Calculations on YZr3N4 in No. 166 with DFT (r2SCAN) yield a ρ_calc of 6.90 g/cc, a formation energy with respect to competing phases of 13 meV per atom, a cohesive energy of 6.99 eV atom⁻¹ and a density of states at the Fermi level of 0.29 per eV per atom.

Calculations on LuWO4Cl in No. 2 with DFT (r2SCAN) yield a ρ_calc of 6.46 g/cc, a formation energy with respect to competing phases of -19 meV per atom and a cohesive energy of 6.37 eV atom⁻¹.

Calculations on CsSc3Ru2Sn in No. 139 with DFT (r2SCAN) yield a ρ_calc of 4.68 g/cc, a formation energy with respect to competing phases of 50 meV per atom, a cohesive energy of 4.60 eV atom⁻¹ and a density of states at the Fermi level of 0.61 per eV per atom.

With DFT (r2SCAN), we obtain for NaY2BiS2 in No. 164 a ρ_calc of 5.11 g/cc, a formation energy with respect to competing phases of 64 meV per atom and a cohesive energy of 4.66 eV atom⁻¹.

Calculations on AsS2 in No. 20 with r²SCAN+rVV10 yield a ρ_calc of 2.90 g/cc, a formation energy with respect to competing phases of 159 meV per atom and a cohesive energy of 3.06 eV atom⁻¹.

With r²SCAN+rVV10, we obtain for Tb6HgSe4 in No. 63 a ρ_calc of 8.73 g/cc, a formation energy with respect to competing phases of -5 meV per atom and a density of states at the Fermi level of 0.57 per eV per atom.

With DFT (r2SCAN), we obtain for ZnIn2Ga4SnN8 in No. 81 a ρ_calc of 6.48 g/cc, a formation energy with respect to competing phases of 55 meV per atom and a cohesive energy of 4.02 eV atom⁻¹.

With DFT (PBEsol), we obtain for Zr3Ta8C7 in No. 164 a ρ_calc of 12.52 g/cc, a formation energy with respect to competing phases of 0 meV per atom and a density of states at the Fermi level of 0.21 per eV per atom.

Calculations on K3TaO4 in No. 62 with DFT (r2SCAN) yield a ρ_calc of 4.19 g/cc, a formation energy with respect to competing phases of 14 meV per atom and a cohesive energy of 5.18 eV atom⁻¹.

Calculations on LiPt4Cu7 in No. 10 with DFT (r2SCAN) yield a ρ_calc of 13.30 g/cc, a formation energy with respect to competing phases of 59 meV per atom, a cohesive energy of 4.49 eV atom⁻¹ and a density of states at the Fermi level of 0.41 per eV per atom.

With DFT (r2SCAN), we obtain for NaCdInI2Br2 in No. 62 a ρ_calc of 4.65 g/cc, a formation energy with respect to competing phases of 27 meV per atom and a cohesive energy of 2.42 eV atom⁻¹.

Calculations on Zn3AsTe2 in P1 with r²SCAN+rVV10 yield a ρ_calc of 5.80 g/cc, a formation energy with respect to competing phases of 75 meV per atom and a cohesive energy of 2.53 eV atom⁻¹.